Simulation summary

rev-vdW-DF2//r2SCAN+rVV10 gives the etch step (*O)3SiF + CF4(g) → (*O)2SiF2 + *OCF3 (CF4 breaking the Si-O back bond) on (101)-oriented SiO₂ in the alpha-cristobalite phase with 4.9 surface F atoms per nm² (in-plane cell area of 1.63 nm²) (remark: r2SCAN+rVV10 missed its lab check on barriers) an activation barrier (from the adsorbed state) of 3.21 eV, a transition-state energy (relative to the separated reactants) of 3.04 eV, a reverse barrier of 2.47 eV and an overall barrier (largest rise from any state to a later one) of 3.21 eV.
r2SCAN+rVV10 predicts that the reaction GeH3* → GeH2* + H* (decomposition of an adsorbed fragment; the group's H moves to a surface Si atom that is three or more bonds from its site, and its Ge atom bonds to a surface Si atom that is two bonds from its site) at the two atoms of one dimer (Si-GeH3 and Ge-H) on otherwise adsorbate-free Si(001)-(2×1) (surface supercell of 2.36 nm²) (remark: this method missed its lab check on barriers; a bare dimer is flat rather than buckled in some state; a lower path may exist; a spin crossing wasn't calculated; a structure isn't fully relaxed; other bonds change too; the saddle covers only part of the step) has an activation barrier of 0.73 eV.
HSE06-D3(BJ)//r2SCAN+rVV10 with a CCSD(T) cluster correction predicts that the reaction H* + H* → H2(g) (recombinative desorption) at the two atoms of the upper terrace's last dimer (Si-H and Si-H) on hydrogen-passivated silicon (001) 2×1 surface having SB steps with rebonded edge atoms (surface supercell of 4.73 nm²) (remark: r2SCAN+rVV10 missed its lab check on barriers; a bare dimer is flat rather than buckled in some state) has an activation barrier of 2.81 eV and a reverse barrier (from the adsorbed products) of 0.81 eV.
rev-vdW-DF2//r2SCAN+rVV10 predicts that the etch step (*N)2(*NH)Ti(NH2) + HF(g) + H2O(g) → (*N)2(*NH)TiF + H2O(g) + NH3(g) (HF replacing NH2, with H2O as the proton's relay; Ti in place of the reacting Si atom) on (0001) surface of β-Si₃N₄ terminated by NH₂ (6.0 nm⁻²) and NH (6.0 nm⁻²) (in-plane cell area of 1.50 nm²) (remark: r2SCAN+rVV10 missed its lab check on barriers) has an activation barrier (from the adsorbed state) of 0.04 eV, a transition-state energy (relative to the separated reactants) of -1.24 eV, a reverse barrier (from an intermediate) of 0.75 eV and an overall barrier (largest rise from any state to a later one, desorption included) of 0.73 eV.